Simulation summary

Task: estimate the r2SCAN+U result for MgV4O4(PO4)4 (P-1).
Answer: mean Mg Bader volume 4.7 Å³, mean V Bader volume 6.6 Å³, mean P Bader volume 2.7 Å³ and mean O Bader volume 14.3 Å³

Task: estimate the r2SCAN meta-GGA result for MnRu3Si2 (P4/mmm).
Answer: mean Mn Bader volume 10.3 Å³, mean Ru Bader volume 15.7 Å³ and mean Si Bader volume 9.4 Å³

Task: estimate the r2SCAN meta-GGA result for CaHf(PO4)2 (C2/m).
Answer: mean Ca Bader volume 12.7 Å³, mean Hf Bader volume 9.9 Å³, mean P Bader volume 2.8 Å³ and mean O Bader volume 15.9 Å³

Q: What does r2SCAN meta-GGA give for Hf3Cu4Si4 (Immm)?
A: The mean Hf Bader volume is 13.8 Å³, the mean Cu Bader volume is 12.9 Å³ and the mean Si Bader volume is 16.7 Å³.

Q: What does r2SCAN+rVV10 give for K2Zr7Cl18 (P-1)?
A: The mean K Bader volume is 23.0 Å³, the mean Zr Bader volume is 15.2 Å³ and the mean Cl Bader volume is 28.2 Å³.

Q: What does r2SCAN meta-GGA give for ScNbCr4 (F-43m)?
A: The mean Sc Bader volume is 10.5 Å³, the mean Nb Bader volume is 17.9 Å³ and the mean Cr Bader volume is 15.3 Å³.

Q: What does r2SCAN meta-GGA give for LaIrSi (P213)?
A: The mean La Bader volume is 22.2 Å³, the mean Ir Bader volume is 29.3 Å³ and the mean Si Bader volume is 14.4 Å³.

Task: estimate the r2SCAN+U result for Ba2Mn3(SeO3)6 (P21/c).
Answer: mean Ba Bader volume 24.1 Å³, mean Mn Bader volume 9.1 Å³, mean Se Bader volume 15.9 Å³ and mean O Bader volume 15.1 Å³

Task: estimate the r2SCAN meta-GGA result for Ba3NiSn4 (Pmmn).
Answer: mean Ba Bader volume 30.9 Å³, mean Ni Bader volume 19.8 Å³ and mean Sn Bader volume 37.9 Å³

Task: estimate the r2SCAN meta-GGA result for W2CoNi6 (C2/m).
Answer: mean W Bader volume 13.5 Å³, mean Co Bader volume 10.7 Å³ and mean Ni Bader volume 11.1 Å³

Q: What does r2SCAN+rVV10 give for C12H8CdI2N2 (C2/c)?
A: The mean N Bader volume is 14.0 Å³, the mean H Bader volume is 6.7 Å³, the mean Cd Bader volume is 17.7 Å³, the mean C Bader volume is 10.1 Å³ and the mean I Bader volume is 50.3 Å³.

Q: What does r2SCAN meta-GGA give for beta-IrSn4?
A: The mean Ir Bader volume is 23.1 Å³ and the mean Sn Bader volume is 23.2 Å³.